compound	symmetry	case	functional	remark	result
Nb₈Fe	Fmmm, #69	-	MACE-MPA-0 (machine-learned potential)	-	shear modulus (VRH average) 31.00 GPa; Hill-averaged Young's modulus 87.98 GPa; Poisson's ratio (Hill) 0.419; longitudinal wave velocity of the polycrystalline aggregate 5.130 km s⁻¹; transverse acoustic velocity vT in polycrystalline form 1.917 km s⁻¹; Debye temperature derived from elastic moduli 249.6 K
NiAs-type AlAs	-	Sn on the Al site, 1 in 18	r2SCAN meta-GGA	-	energy of substitution 1.19 eV
MnCoPtGa	F4̄3m, #216	(110) slab, 6.3 Å film	DFT-LDA	-	magnetic moment 1.12 Bohr magnetons per atom
Zr₂TiO₆	P4₂/mnm, #136	(100) slab, 7.1 Å film	r2SCAN+D3(BJ)-ATM	-	electron affinity χ 4.66 eV
NbW₃S₆Se₂	Imm2, #44	-	r2SCAN+D3(BJ)	doubtful	density of electronic states g(E) within roughly 0.4 eV on either side of the Fermi level 0.254 states/eV per atom
MnRh6Al5	Cmmm	(010) surface, 12.6 Å film	DFT-LDA	-	density of electronic states g(E) within roughly 0.2 eV on either side of the Fermi level 0.469 states/eV per atom; spin polarization near EF 16.51 %; max. atomic spin moment ms 3.468 μ_B
Sc₂MoSi₂	P4/mbm, #127	(100) slab, 13.3 Å film	HSE06 hybrid DFT	-	density of electronic states g(E) within roughly 0.2 eV on either side of the Fermi level 0.469 states/eV per atom
TiRh3	Pm-3m	Lu substituting for Ti, 12.5% Lu	r2SCAN meta-GGA	-	cell length a 3.840 Å; average distance from the impurity site to the 12 nearest atoms 2.787 Å; volume change per atom 1.574 %
YLu₂ScO₆	R3, #146	neutral Lu vacancy (site 2 of 2), 30-atom cell	r2SCAN meta-GGA	-	net μ_spin per cell 3 μ_B; max. atomic spin moment ms 0.523 μ_B
PdZrMoSe₆	Cm, #8	nanosheet, 2 layers	r2SCAN+D3(BJ)	-	cleavage energy Ecl 0.49 J/m2
Sc4As3Se	Cmmm	neutral As vacancy (site 2 of 2), 32-atom cell	HSE06 hybrid DFT	-	density of electronic states g(E) within roughly 0.4 eV on either side of the Fermi level 0.260 states/eV per atom
Be₂FeRuSi₂	Amm2, #38	-	GGA-PBEsol	doubtful: it relaxed to a cell whose proportions differ from the given one's by over 8%	density of electronic states g(E) within roughly 0.4 eV on either side of the Fermi level 0.142 states/eV per atom; enthalpy of mixing ΔH_mix from the I4mm end members BeRuSi and BeFeSi 30.66 meV/atom